Calculated properties

According to vdW-DF3-opt1, D024 TiPt<sub>3</sub>(0001) surface (thickness t = 4.5 Å) (remark: doubtful: it includes the strain energy of another functional's geometry) has a surface energy of 2.06 J/m².

According to optB86b-vdW, tetragonal BeCdO<sub>2</sub>(110) surface in I-42d (thickness t = 8.2 Å) (remark: doubtful: it includes the strain energy of another functional's geometry) has a surface energy of 1.19 J/m².